Simulation summary

Pd1 Pt1 Rh2 (space group No. 119) was studied in PBEsol, where its lowest ω_opt(Γ) (< 0 if imaginary) equals 143.2 cm⁻¹, its phonon-limited in-plane resistivity ρ_ab at room temperature equals 7.787 μΩ-cm, its phonon contribution to the c-axis resistivity at room temperature equals 13.90 μΩ-cm, its electron-phonon coupling constant λ equals 0.348 and its electron mean free path at room temperature equals 6.058 nm.

Within SevenNet-0 (machine-learned potential), Ag2CdVTe4 (space group I-42m) (-1.5% uniaxial strain along [001]) is found to have a lowest ω_opt(Γ) (< 0 if imaginary) of 26.65 cm⁻¹.